Calculated properties

When an O atom (bonded to 2 In and 1 Ga; 2.80 Å from the defect) at an O vacancy holding one H (charge +1; as H on metal; the missing O was bonded to 3 In and 1 Zn; nearest metals In at 2.1 Å, In at 2.2 Å, Zn at 2.2 Å, In at 2.4 Å and Ga at 2.9 Å) in amorphous In-Ga-Zn oxide (In:Ga:Zn = 3:1:1) is calculated with LAK on r²SCAN geometries (remark: such values missed their lab check; a learned potential made the glass), the ¹⁷O NMR quadrupolar coupling parameter C_Q is 5.52 MHz.

When antimony-site lithium (Li(Sb)) in rhombohedral antimony telluride is calculated with r²SCAN+rVV10 with HSE06 band edges (remark: a further charge may be stable; this method missed its lab check), the highest stable charge q is 0.00 e and the lowest stable charge state is -2 e.

When the band of the rock of CH2 bonded to two C (mixed with the bend of CH bonded to two C and Ru; the lower in wavenumber of 2 such; one mode per cell) at the reacting site after the step Ru(chd)(CO)3 → Ru(chd)(CO)2* + CO (chd = 1,3-cyclohexadiene) on (0001)-oriented β-Si₃N₄ with 6.0 NH₂ and 6.0 NH surface species per nm² (1.5 nm² cell) is calculated with DFT-PBEsol (remark: not checked against measurements; the product may have lower forms), the infrared intensity I⊥ (per cell, field perpendicular to the surface plane) is 4.5 km/mol.

When the reaction SiH2(NEt2)2 → SiH2(NEt2)* + NEt2* (dissociative adsorption) on adsorbate-free (101̄0) surface of wurtzite-type ZnO (1.34 nm² cell) is calculated with transition-state theory on HSE06-D3(BJ)//r²SCAN+rVV10 (remark: r2SCAN+rVV10 missed its lab check on barriers; a higher saddle may lie on the way; crowded by its periodic images; the saddle may be that of another motion), the base-10 logarithm of the rate constant (s⁻¹) at 100 °C, with the adsorbed state as the initial state is -0.5, the base-10 logarithm of the rate constant (s⁻¹) at 200 °C, with the adsorbed state as the initial state is 2.4, the base-10 logarithm of the rate constant (s⁻¹) at 300 °C, with the adsorbed state as the initial state is 4.3 and the base-10 logarithm of the rate constant (s⁻¹) at 400 °C, with the adsorbed state as the initial state is 5.6.

We ran RPBE ΔSCF on r²SCAN+rVV10 geometries on a surface Co atom (bonded to H and 9 Co, and to Si of the adsorbate; 0.1 Å above the adsorbate-free surface's top heavy atom; one of 3 alike) beside the adsorbed product of the step SiH3* → SiH2* + H* (earlier: SiH4 dissociates at its bond to H) on clean Co(0001) surface (coverage 1.19 per nm²) (remark: its lab check passed, but had no case like this; the product may have lower forms; about the mean of a spin-split line) and found that its EB(Co 2p3/2) − EB(substrate Co 2p3/2) is -0.05 eV.

We ran optB88-vdW//rev-vdW-DF2 on H₂O* → OH* + H* on Rh(211) at a MeCp precoverage of 1.7 nm⁻² (1.78 nm² cell) (remark: the same calculation in rev-vdW-DF2 missed its lab check on clean surfaces' barriers; the layer has a lower arrangement that the search missed; counts from the reactant's rearranged layer) and found that its reverse activation energy relative to the separately adsorbed products is 1.33 eV.

When water attack on cluster-modeled TiO₂ (Ti(OH)₃-OTi(OH)₃) with Ti-O bond rupture in aqueous solution (no further explicit waters, etchant at 1 mol/L, hydrolysis) is calculated with PBE0-D3(BJ)/SMD//B3LYP-D4 (remark: this method missed its lab check; the change with temperature is unreliable; the metal has fewer neighbors than in many solids, so may react far more easily than its film; the metal may hold too few waters; ωB97M-V's barriers on metals are below measured ones; forms with a further bridge, which can be much lower, were left out), the base-10 logarithm of the per-bond Eyring rate (s⁻¹) in neat water at 80 °C is 5.0 and the base-10 logarithm of the per-bond Eyring rate (s⁻¹) in neat water at 160 °C is 5.5.

When one N₂ molecule on free-standing monolayer 1H-MoS₂, vacancy of one Mo plus all six S neighbours (in its physisorption well) is calculated with r²SCAN+rVV10 (remark: the molecule can also react with the sheet), the centre-of-mass height above the mid-plane of the sheet is 3.54 Å, the lateral COM distance from the defect centre is 0.29 Å, the molecular tilt angle relative to the sheet normal is 34 degrees, the Bader net charge Q_mol on the molecule is -0.02 e, the d_min(N_mol–S_sheet) is 3.70 Å and the d_min(N_mol–Mo_sheet) is 4.35 Å.

We ran PBEsol ΔSCF on r²SCAN+rVV10 geometries on a surface Ru atom (bonded to 6 Al and 4 Ru, and to C of the adsorbate; 0.1 Å above the adsorbate-free surface's top heavy atom; one of 4 alike) beside intact adsorbed MgCp2 on bare RuAl(110) (coverage 1.00 per nm²) (remark: its lab check passed, but had no case like this; partly dissociated, with a bond stretched by over 18%; its calibration, in a metal, may not carry over; at best metastable, as a reacted form is lower) and found that its Ru 3d5/2 core-level binding energy (CLBE, Fermi-level reference, aligned to one measured peak) is 278.66 eV.

We ran rev-vdW-DF2//r²SCAN+rVV10 on the reaction W(CO)6 → W(CO)5* + CO* (dissociative adsorption) on Ir(111) clean surface (1.02 nm² cell) (remark: not checked against measurements; other bonds change too) and found that its reaction energy with the separated reactants as the zero of energy, to the product is -2.56 eV.

We ran HSE06 on r²SCAN+rVV10 geometries on non-polar orthorhombic (Pbcn) HfO2 with Gd on 6.25% of the cation sites and compensating vacancies on 1.56% of the O sites (clamped to the polar phase's (111) plane at +2% biaxial strain, in its own lowest orientation, one quasi-random Hf30Gd2O63 cell) (remark: not checked against measurements; 4f levels left out) and found that its highest occupied energy level vs. that of the ferroelectric Pca2_1 film, aligned on the anions is -0.20 eV and its lowest unoccupied level relative to that of the polar Pca21 film, aligned at the anions is -0.09 eV.

We ran B3LYP-D4/C-PCM on the second transition state in the aqueous cleavage of the Zr-O bond of Zr(OH)3-OZr(OH)3 (a cluster model of ZrO2) by H2O2 (keeping its O-O bond) (3 further explicit waters, etchant at 1 mol/L, a path on which the metal first binds the new group; at this point: H transfer) and found that its interatomic distance r(Zr-O) for the bond to the departing group is 2.148 Å and its magnitude of the imaginary vibrational frequency is 283 cm⁻¹.

When the band of the S-H stretch of SH bonded to Zn (mixed with the free S-H stretch of hydrogen-bonded SH2 bonded to Zn; one mode per cell) on zinc-blende ZnS(110) slab bearing two intact H₂S, one SH and one H for every three surface Zn atoms (1.2 nm² cell) is calculated with DFT-PBEsol (remark: not checked against measurements), the infrared intensity I⊥ (per cell, field perpendicular to the surface plane) is 0.0 km/mol.

When the reaction Ni(iPr-dad)2(g) + 1/2 Si2Cl6(g) + 3/2 H2(g) → NiSi(s) + 2 CH3C(CH2)NH2(g) + 2 CH2CNH(g) + 3 C2H4(g) + 3 HCl(g) (iPr-dad: 1,4-diisopropyl-1,4-diazabutadiene) is calculated with rev-vdW-DF2 (remark: this method missed its lab check, putting depositions too far uphill), the electronic energy of reaction is 7.57 eV, the Gibbs reaction energy at 200 °C, all gases at 1 bar each is 1.09 eV, the Gibbs reaction energy at 300 °C, all gases at 1 bar each is -0.14 eV and the Gibbs reaction energy at 400 °C, all gases at 1 bar each is -1.36 eV.

We ran DD-PBE0 on HSE06 geometries on a lanthanum–niobium defect pair (La(Hf)–Nb(Hf)) in monoclinic hafnium oxide (#14) (charge +2, spin 1, about C1 symmetry, nucleus: O with 1 O at 2.09 Å and 4 Hf at 2.20 to 2.51 Å, 8.06 Å from the atom with the most spin) and found that its isotropic part of the ¹⁷O hyperfine tensor is -35.6 MHz, its ¹⁷O anisotropic hfi parameter (A∥ − a)/2 is -38.9 MHz, its electric quadrupole interaction constant eQV_zz/h of O-17 is -7.41 MHz and its atomic spin population (Voronoi partitioning) is 0.478 electrons.

We ran DFT-r2SCAN on an O atom (bonded to 1 In and 3 Zn; 3.78 Å from the defect) at an O vacancy (charge +2; the missing O was bonded to 1 In, 1 Ga and 2 Zn; nearest metals Zn at 2.1 Å, Zn at 2.3 Å, Ga at 2.3 Å, In at 2.6 Å and Ga at 2.9 Å) in a-InGaZnO (In:Ga:Zn = 1:1:4) (remark: such values missed their lab check; a learned potential made the glass) and found that its ¹⁷O NMR quadrupolar coupling parameter C_Q is 3.51 MHz and its EFG asymmetry parameter η is 0.72.

When Ge on Mg's site in MgZn7Se8 (F-43m) (an ordered alloy) is calculated with DFT-HSE06, the spectral width of the emission at T = 300 K (e⁻ capture, initial q = +2) is 0.41 eV.

We ran HSE06 on r²SCAN geometries on an O atom (bonded to 1 In and 3 Zn; 2.72 Å from the defect) at interstitial H (charge -1; as a hydroxyl; nearest metals Zn at 2.3 Å, Zn at 2.4 Å, Ga at 2.7 Å, Zn at 2.9 Å and Ga at 3.0 Å) in a-InGaZnO (In:Ga:Zn = 2:1:3) (remark: such values missed their lab check; a learned potential made the glass; it may ionize in a larger cell; metals trap two of the electrons, and in HSE06 such forms are almost never as stable as charge +1) and found that its ¹⁷O NMR quadrupolar coupling parameter C_Q is 5.11 MHz.

When Zn on Zr's site in monoclinic ZrO2 (P21/c) (charge -1, spin 1/2, about C1 symmetry, nucleus: Zr with 7 O at 2.02 to 2.33 Å, 4.67 Å from the atom with the most spin) is calculated with DFT-HSE06 (remark: this charge is never the stable one), the e²qQ/h (⁹¹Zr) is -24.3 MHz, the EFG asymmetry parameter η is 0.19, the atomic spin population (Voronoi partitioning) is 0.002 electrons, the site-projected net spin of s character (PAW sphere) is 0.001 electrons, the site-projected net spin of p character (PAW sphere) is 0.001 electrons and the d contribution to the site's PAW-sphere spin magnetisation is 0.001 electrons.

When one H2 molecule in In₂O₃ with an amorphous structure (at one cell's bottleneck, in a ring of 4 In and 4 O atoms, centred 1.42 Å from the nearest atom of the undisturbed glass, closest contact H to O 1.79 Å) is calculated with r²SCAN+rVV10 (remark: not checked against measurements; a learned potential made the glass; for the intact gas, which may also react with the glass), the overall permeation barrier along the optimal minimum-energy path (MEP) through the glass, referenced to the isolated gas species is 1.92 eV, the activation energy for diffusion, from the most stable site to the top of the easiest path through the glass is 1.93 eV and the zero-point energy (ZPE) correction to the energy barrier for permeation is 0.15 eV.

When the cleavage of the Si–N bond of the silicon nitride cluster model Si(NH₂)₂(OH)-NHSiH₃ by H₃PO₄ in aqueous solution (3 further explicit waters, etchant at 1 mol/L, associative path) is calculated with PBE0-D3(BJ)/SMD//B3LYP-D4 (remark: this method missed its lab check), the Gibbs energy ΔG at 25 °C of transition state 2 (2 hydrogen transfers) referenced to infinitely separated reactants is -39.2 kJ mol⁻¹, the Gibbs energy ΔG of the 2nd intermediate (addition complex) relative to the infinitely separated reactants at 25 °C is -63.7 kJ mol⁻¹ and the Gibbs energy ΔG of transition state 3 (silicon–oxygen bond formation) at 25 °C with respect to the reactants at infinite separation is -19.8 kJ mol⁻¹.

When gaseous Ti(NCO)(NMe2)3 (name: tris(dimethylamido)(isocyanato)titanium) is calculated with binary-encounter-Bethe (BEB) theory on Hartree-Fock orbitals with an ωB97M-V threshold (remark: not checked against measurements), the Maxwellian EII rate coefficient at kT_e = 2 eV is 1.1e-15 m³/s, the Maxwellian EII rate coefficient at kT_e = 3 eV is 7.1e-15 m³/s, the Maxwellian EII rate coefficient at kT_e = 5 eV is 4e-14 m³/s and the Maxwellian EII rate coefficient at kT_e = 10 eV is 2e-13 m³/s.

When InAlP2 (P-4m2) with Zn on 12.5% of the In sites (1.4×10²¹ cm⁻³) (ordered alloy, periodic array of neutral dopants, at the undoped r2SCAN lattice, no spin-orbit coupling) is calculated with DFT-r2SCAN (remark: the same calculation in HSE06 missed its lab check), the free-hole optical mass m_opt is 0.695 mₑ and the ωp (unscreened) is 1.64 eV.

We ran DFT-PBEsol on the band of the symmetric N-C stretch of CH3 bonded to N (3 modes per cell) at the reacting site after the step Ge-O-H* + Hf(NMe2)4 → Ge-O-Hf(NMe2)3* + HNMe2 (earlier: GeCl4 binds at O-H and loses Cl as HCl, then H2O replaces the grafted group's Cl with OH, releasing HCl (three times)) on α-cristobalite SiO₂(101) slab bearing 4.9 single silanols (≡Si-OH) per square nanometer of surface (1.6 nm² cell) (remark: not checked against measurements; the product may have lower forms) and found that its infrared intensity I⊥ (per cell, field perpendicular to the surface plane) is 110 km/mol.